- tetragonal VGe2 [No. 139]: HSEsol D(E) averaged from about 0.2 eV below to about 0.2 eV above E_F 0.317 states/eV per atom, mean carrier speed at the Fermi energy 6.433 10⁵ m/s
- tetragonal Au2Cu2SnBi [No. 107]: PBEsol+D3(BJ) D(E) averaged from about 0.2 eV below to about 0.2 eV above E_F 0.318 states/eV per atom
- tetragonal MgYLu2O [No. 123]: HSE06 hybrid DFT D(E) averaged from about 0.2 eV below to about 0.2 eV above E_F 0.426 states/eV per atom
- orthorhombic SrCaRh2Zn [No. 44]: r²SCAN+rVV10 D(E) averaged from about 0.2 eV below to about 0.2 eV above E_F 0.455 states/eV per atom